DFT results

[HSE06] Sc7NiI12 (R-3), neutral I self-interstitial, 40-atom cell, from the pure elements (remark: doubtful: it includes the strain energy of another functional's geometry): ΔE_f = 0.87 eV
[LDA] In5Ga3Te4Se4 (Cm), neutral Ga-on-In antisite (site 1 of 5), 48-atom cell, from the pure elements (remark: doubtful: it includes the strain energy of another functional's geometry): ΔE_f = 0.19 eV
[r²SCAN] TiPd4Au3 (C2/m), Ni incorporated on the Au sublattice (next to 4 Au and 8 Pd), 1 in 12: substitutional energy = 0.74 eV
[r²SCAN] MgY2Au(110) surface (P4/mmm), 10.4 Å film: density of states N(E) averaged over approximately E_F ± 0.2 eV = 0.830 states/eV per atom